First-principles data

- orthorhombic CdPd2Pt2 (space group Immm): DFT (PBEsol) (remark: doubtful: it relaxed to a cell whose proportions differ from the given one's by over 8%) mean atomic volume 15.4 Å^3/atom
- Ca2YGa3 (space group P4/mmm): DFT (PBEsol) mean atomic volume 23.0 Å^3/atom
- tetragonal PbAg2SrS4 (space group I-42m), +1.5% strain applied along the [100] axis: WC mean atomic volume 23.2 Å^3/atom
- orthorhombic RhIrW2 (space group Cmmm): HSE12s DOS within ~0.2 eV of EF 0.339 states/eV per atom, mean Fermi velocity ⟨vF⟩ 9.007 10⁵ m/s
- tetragonal Mg4CsPAs2 (space group P4/mmm): HISS single-crystal elastic constant C13 9.71 GPa, single-crystal elastic constant C33 44.35 GPa, single-crystal elastic constant C44 10.37 GPa, VRH Poisson's ratio 0.226, longitudinal sound speed in the polycrystalline material 4.214 km s⁻¹, transverse wave speed cT in a polycrystalline solid 2.509 km s⁻¹
- orthorhombic FeMn2B2 (space group Cmmm): r²SCAN+rVV10 net spin moment 1.33 μB per atom
- cubic RbCs2PF6 (space group Fm-3m), constrained to the Cs2RbAsF6 lattice: PET-MAD-S 1.6 (machine-learned potential) minimum optical phonon frequency ω_min at the Γ point (imaginary modes negative) -174.0 cm^-1
- cubic AlMn3 (space group Fm-3m): r2SCAN meta-GGA (remark: not the ground state; doubtful) minimum optical phonon frequency ω_min at the Γ point (imaginary modes negative) 209.1 cm^-1